{"compound": "adsorbed BF2 on Mo(111)", "method": "optB88-vdW//rev-vdW-DF2", "remark": "the same calculation in rev-vdW-DF2 missed its lab check", "ΔE_form with HF, BH3 and H2 gases as the energy reference [eV]": -3.70}
{"compound": "a-InGaZnO4 (low density, 5.24 g/cc)", "system": "In atom (bonded to 5 O and 1 H; to 5 O without the defect; 2.17 Å from the defect) at an O vacancy holding two H (charge 0; as two H on metals; the missing O was bonded to 2 In and 2 Zn; nearest metals Zn at 2.1 Å, In at 2.2 Å, Zn at 2.6 Å, In at 3.2 Å and Ga at 3.4 Å)", "method": "r2SCAN meta-GGA", "remark": "not checked against measurements; a learned potential made the glass; includes a lasting rearrangement of the glass; with the core hole its sign may differ", "initial-state ΔBE(In 1s) vs. the In mean in the defect-free film [eV]": 0.27, "initial-state ΔBE(In 1s) vs. the same atom without the defect [eV]": -0.08}
{"compound": "Au6 cluster adsorbed on clean ZrN(100)", "system": "lowest in energy among the heaped or upright isomers", "method": "r²SCAN+rVV10", "remark": "the program warned about an electronic state", "minimum Au–Au distance within the cluster [Å]": 2.78, "shortest distance to a surface Zr atom [Å]": 2.74, "sum of the Bader charges of the cluster atoms [e]": -3.17, "m_s of the cluster (Hirshfeld, net) [μB]": 0.0, "energy to detach the cluster from the support with its shape held frozen (positive if bound) [eV]": 11.18}
{"compound": "natively oxidised molybdenum (modelled by amorphous MoO3 with 4.1 OH per square nanometre) against amorphous SiO2 with 4.1 OH per square nanometre", "system": "initial uptake of tricarbonyl(trimethylenemethane)ruthenium with no inhibitor, 10 Pa precursor partial pressure", "method": "transition-state theory on rev-vdW-DF2//r²SCAN+rVV10 (no better than guessing on published processes)", "remark": "this method missed its lab check on sticking probabilities; first steps on ideal surfaces, not a film's selectivity; one patch of a glass that a learned potential made; the reference surface relaxed to a lower form; the slab has a lower form; this approach missed its lab check on selectivity; uptake on oxidised Mo may be too low", "log10 of the uptake rate on oxidised Mo over that on SiO2 at 150 °C": 1.9}
{"compound": "a-HfO2 on a-SiO2", "system": "O atom (bonded to 3 Hf at 2.07 to 2.31 Å and 1 Ti at 2.67 Å; bonded to the added Ti; 1.6 Å into the amorphous HfO2 from the interface) at Ti on Hf's site (charge -4; spin moment 2 μB; at the interface) in a stack", "method": "PBEsol ΔSCF on HSE06 geometries", "remark": "atoms' shifts narrowly missed their lab check; one small model of the interface; includes a wider rearrangement of the stack; atoms move off their sites", "initial-state part of the defect-induced O 1s BE shift (same atom, with vs. without the defect) [eV]": -1.35, "final-state component of the O 1s CLS vs. the same atom in the defect-free cell [eV]": -0.80}
{"compound": "a-In–Ga–Zn–O with cation ratio In:Ga:Zn = 3:1:2", "system": "O atom (bonded to 3 In and 1 Zn; 3.83 Å from the defect) at interstitial H (charge +1; as a hydroxyl; nearest metals In at 2.6 Å, In at 2.6 Å, In at 2.7 Å, In at 3.1 Å and In at 3.3 Å)", "method": "r2SCAN meta-GGA", "remark": "such values missed their lab check; a learned potential made the glass; the sign means little, as η is near 1", "¹⁷O NMR quadrupolar coupling parameter C_Q [MHz]": 1.34, "η (EFG)": 0.94}
{"compound": "zinc-blende InP", "space_group": "F-43m", "system": "As on In's site, neutral, 1e20 defects/cm³", "method": "HSE06 (partly with r²SCAN force constants) + T-matrix and Boltzmann transport", "remark": "the same calculation in r2SCAN missed its lab check; from a small supercell, whose images affect the defect strongly", "κ_ph at 300 K for a 20 nm phonon-boundary scattering length [W/(m·K)]": 3.53, "κ_ph at 300 K for a 100 nm phonon-boundary scattering length [W/(m·K)]": 6.74, "κ_ph at 300 K for a 1000 nm phonon-boundary scattering length [W/(m·K)]": 10.6}
{"compound": "GaAs(110) + 17.7 Cl/nm² (adsorbed on the bare surface)", "system": "reaction Cl(g) → Cl(surface), periodic surface cell, 1.35 nm² in area", "method": "rev-vdW-DF2//r²SCAN+rVV10", "remark": "r2SCAN+rVV10 missed its lab check on metals; a rebuilt layer, which a real surface needn't reach", "mean energy of reaction for building up this coverage from zero [eV]": -2.81}
{"compound": "chlorine-terminated Si(110) surface", "system": "reaction P(SiH3)3(g) + Cl* → P(SiH3)2* + SiH3Cl(g) (exchange with a surface group; the two bonds swap partners) at a surface Si atom, slab model with a 1.25 nm² lateral cell", "method": "rev-vdW-DF2//r²SCAN+rVV10", "remark": "not checked against measurements; includes the strain of a crowded layer", "E_ads of the unreacted molecule (negative = bound) [eV]": -0.40, "E(separated products) − E(separated reactants) [eV]": 0.41, "reaction energy excluding product desorption (separated reactants to adsorbed products) [eV]": 0.21, "E_des (product) [eV]": 0.20}
{"compound": "Al3Sc (scandium trialuminide)", "space_group": "Pm-3m", "system": "aluminum self-interstitial", "method": "r²SCAN + transition-state theory with r²SCAN vibrations", "remark": "this method missed its lab check on diffusion in compounds; the barrier is too low for transition-state theory; no saddle was resolved above the path's highest minimum; the saddle point is unconfirmed", "log10 D_d (D_d in cm²/s, diffusivity of the defect itself, T = 300 °C)": -4.3}
{"compound": "pristine C54-TiSi2(001)", "system": "reaction MoCp2H2 → MoH2(C5H5)* + C5H5* (MoCp2H2 = bis(cyclopentadienyl)dihydridomolybdenum), 1.57 nm² of surface per supercell", "method": "r²SCAN+rVV10", "remark": "this method missed its lab check on barriers; a higher saddle may lie on the way; other bonds change too; the slab has a lower form", "E_TS relative to the separated reactants [eV]": -1.01}
{"compound": "*SiF4 → *SiF3 + *F on t-MoSi2(112) (tetragonal phase, Si-terminated)", "method": "rev-vdW-DF2", "remark": "DFT didn't follow the whole path", "Si–F distance in the transition state, breaking bond [Å]": 1.79, "magnitude of the imaginary frequency at the transition state in the rigid-slab approximation [cm⁻¹]": 64, "net adsorbate charge at the transition state from Bader analysis [e]": -0.56, "ZPE correction to E_a,fwd [eV]": -0.05}
{"compound": "gaseous Ir(OH)3", "system": "name: trihydroxoiridium", "method": "ωB97X-D3(BJ)", "Ir partial atomic charge (Hirshfeld) [e]": 0.29, "Hirshfeld partial charge of each hydroxide ligand [e]": -0.10}
{"compound": "oxidation of the In–P bond in the InP cluster model InCl2(H2O)-PH2 by Br2 in aqueous solution", "system": "reactants plus 3 explicit H2O, etchant conc. 1 M, multistep oxidative route", "method": "ωB97M-V/C-PCM//B3LYP-D4", "remark": "this method missed its lab check; includes the metal's uptake of water; the metal may hold too few waters", "relative Gibbs energy of the pre-reactive complex (25 °C, separated reactants as zero) [kJ/mol]": 10.2, "Gibbs energy of the intermediate relative to the separated reactants (with the bond whole and no new group other than water on the metal after the oxidant has split, 25 °C) [kJ/mol]": -173.6, "Gibbs free energy change from the separated reactants to the product complex at 25 °C [kJ/mol]": -242.1}
{"compound": "gas-phase ion-pair formation e⁻ + ZrF(NMe2) → ZrF⁺ + NMe2⁻ + e⁻", "method": "CCSD(T)//ωB97X-D3(BJ)", "remark": "not checked against measurements; a ground state's spin is unsure", "thermodynamic threshold energy at 0 K [eV]": 10.13}
{"compound": "Ni2TiSn", "space_group": "Fm-3m", "system": "r2SCAN structure", "method": "r2SCAN meta-GGA", "remark": "the lattice has imaginary phonons at 295 K in one or more functionals", "ρλ at constant λ [×10⁻¹⁶ Ω m²]": 12.9}
{"compound": "gas-phase electron-impact dissociative ionization e + WO2(OH)2 → WO2(OH)⁺ + OH + 2e", "method": "ωB97M-V//ωB97X-D3(BJ)", "remark": "not checked against measurements", "thermodynamic threshold energy at 0 K [eV]": 14.29}
{"compound": "W(110)–amorphous Al2O3–W(110) junction with O added at an areal density of 6.2 nm⁻²", "system": "mean line of the regular W atoms inside the electrode in a stack", "method": "r²SCAN ΔSCF", "remark": "one small model of the interface; the stack has a lower, rebuilt form", "BE(W 4f7/2) from the Fermi level after calibration against a single measured line [eV]": 31.12}
{"compound": "Ir(111) slab with a p(2×2) array of O adatoms in threefold fcc positions (¼ monolayer)", "system": "F atom (bonded to C; one of 2 alike) of intact adsorbed CF2, surface concentration Γ = 0.98 nm⁻²", "method": "RPBE ΔSCF on r²SCAN+rVV10 geometries", "remark": "its lab check passed, but had no case like this; at best metastable, as a reacted form is lower", "F 1s core-electron binding energy (CEBE) from E_F on a scale anchored to one measured line [eV]": 686.77}
{"compound": "amorphous ternary oxide containing indium and zinc in a mole ratio of 1 to 1", "system": "O atom (bonded to 4 In; 3.70 Å from the defect) at interstitial H (charge +1; as a hydroxyl; nearest metals Zn at 2.4 Å, Zn at 2.6 Å, In at 2.6 Å, In at 2.8 Å and In at 3.0 Å)", "method": "r2SCAN meta-GGA", "remark": "such values missed their lab check; a learned potential made the glass", "¹⁷O NMR quadrupolar coupling parameter C_Q [MHz]": 1.97, "η (EFG)": 0.86}
{"compound": "wurtzite Al0.67Sc0.33N with Y on 8.33% of the cation sites", "system": "(0001) film at -1% biaxial strain, one quasi-random Al28Sc16Y4N48 cell, uniform polarization reversal through the layered hexagonal structure", "method": "DFT-LDA", "remark": "not checked against measurements", "energy barrier for polarization reversal [meV per formula unit]": 237.1, "energy of the switched state referenced to the as-built state, dopants staying on the same sites [meV per formula unit]": 5.2}
{"compound": "2×1 reconstruction of the clean Ge(001) surface", "system": "reaction SiH2Cl2(g) → SiHCl2* + H* (dissociative adsorption; SiHCl2 goes to the P atom and H to the Ge atom) at the two atoms of one dimer (bare Ge and bare P), slab model with a 2.56 nm² lateral cell", "method": "r²SCAN+rVV10", "d(Si–P) at the TS (bond formed) [Å]": 2.57, "d(H–Ge) at the TS (bond formed) [Å]": 1.78, "transition-state interatomic distance of the Si–H bond broken in the reaction [Å]": 1.63, "lower bound on the size of the imaginary frequency along the reaction coordinate at the TS [cm⁻¹]": 48}
{"compound": "cerium-doped HfO2 in the polar Pca2_1 phase, Ce on 6.25% of cation sites", "system": "(111) film, -3% biaxial strain, one Hf30Ce2O64 SQS", "method": "r²SCAN+rVV10", "ρ [g/cm³]": 10.634, "effective phonon frequency of the polar modes [cm⁻¹]": 318}
{"compound": "a free-standing (010) film of 6 cation layers cut from polar orthorhombic (Pca21) ZrO2", "system": "polar axis c, with 2 × (O added as a peroxide) on each face per 27 Å² cell", "method": "r²SCAN+rVV10", "remark": "not checked against measurements", "E_surf (mean of both faces, relative to the crystal and free O2 at 0 K) [J/m²]": 2.2, "energy with respect to the bulk monoclinic (P21/c) phase and isolated O2 at 0 K [meV per cation]": 644.7, "energy of the parent bulk crystal relative to the bulk monoclinic (P21/c) phase [meV per cation]": 34.8, "peroxide formation energy per added O, referenced to the clean slab and O2 (negative = exothermic) [eV]": 0.078, "absolute electrostatic potential energy difference between the vacuum regions on either side of the slab [eV]": 0.02, "ΔIP vs. bare film (bulk VBM reference, mean of both surfaces) [eV]": 1.66}
{"compound": "(001) CuCl2 surface", "system": "ligand transfer Cl* + Zn(C2H5)2 → C2H5* + ZnCl(C2H5), which hands C2H5 to a top Cu atom (originally bonded to 4 Cl), periodic surface cell, 1.67 nm² in area", "method": "r²SCAN+rVV10", "remark": "a lower magnetic state may exist", "q_Bader(Cl, reacting atom) at the TS [e]": -0.56, "q_Bader(Zn, reacting atom) at the TS [e]": 0.92, "q_Bader(C, reacting atom) at the TS [e]": -0.25}
{"compound": "indium at the [1-10] tilt Σ11 (113) symmetric coincidence-site-lattice grain boundary in FCC Cu", "system": "segregation site: most compressed Cu, boundary area per solute atom = 0.85 nm²", "method": "r2SCAN meta-GGA", "remark": "this method missed its lab check", "segregation energy from substitutional solution in bulk copper (negative when the solute is bound) [eV]": 0.01}
{"compound": "OH-terminated amorphous SiO2 (4.1 OH nm⁻²)", "system": "reaction [C2H3O2]* + MoOCl4 → Cl* + [C2H3O2]MoOCl3 at a full inhibitor layer of acetic acid (bound by AcOH + OH* → C2H3O2* + H2O; 3.4 per nm²), cell footprint 1.45 nm², gas pressure set to 10 Pa", "method": "transition-state theory on optB88-vdW//r²SCAN+rVV10", "remark": "not checked against measurements; one patch of a glass that a learned potential made; the slab has a lower form; with estimated vibrations", "log10[k_des(product) (s⁻¹)] at 400 °C": 13.1}
{"compound": "interstitial La in amorphous AlN", "system": "Fermi energy at midgap", "method": "PBEsol on r²SCAN geometries", "remark": "not checked against measurements; a learned potential made the glass", "lowest-energy charge state [e]": 1}
{"compound": "α-aluminum oxide", "space_group": "R-3c", "system": "lithium interstitial defect", "method": "HSE06 + a hydrogenic model with r²SCAN's band mass", "remark": "a lower state may be missing; the host's gap may be too narrow; this method missed its lab check", "charge-state transition level (1+/0) referenced to the VBM [eV]": 8.06, "charge-state transition level (1+/0) under the CBM [eV]": 0.05}
{"compound": "amorphous ternary oxide containing indium and gallium in a mole ratio of 1 to 1", "system": "In atom (bonded to 5 O at 2.10 to 2.29 Å), defect-free, melt-quenched sample 3", "method": "LAK on r²SCAN geometries", "remark": "such values missed their lab check, which had only other elements; a learned potential made the glass", "nuclear quadrupole interaction constant C_Q(¹¹⁵In) [MHz]": 398}
{"compound": "TiN(111), with a full layer of O in the places of the next N, and H on one O in three", "system": "tricarbonyl(trimethylenemethane)ruthenium adsorbed on a full inhibitor layer of trimethoxy(propyl)silane (bound by Si(nPr)(OMe)3 + H* → SiC5H13O2* + CH4O; 1.8 per nm²), 1.62 nm² cell, gas at 10 Pa", "method": "transition-state theory on optB88-vdW//r²SCAN+rVV10", "remark": "not checked against measurements; with estimated vibrations", "log10(equilibrium coverage) of the molecularly adsorbed species at 250 °C, as a fraction of sites and with reactions neglected": -7.0}
{"compound": "dissociative attachment process e + BiBr2 → Br⁻ + BiBr in the gas phase", "method": "PBE0-D3(BJ)//ωB97X-D3(BJ)", "remark": "not checked against measurements", "thermodynamic threshold energy at 0 K [eV]": -0.93}